With r2SCAN+rVV10 with HSE06 band edges, we obtain for interstitial H in AgCuAl2Te4 (I-4) (in the growth that favours it most) a defect formation energy at the valence band maximum (q = +1) of 1.19 eV, a defect formation energy at the valence band maximum (q = -1) of 2.51 eV, a defect formation energy at the valence band maximum (q = -2) of 5.24 eV and a defect formation energy at the valence band maximum (q = -3) of 7.19 eV.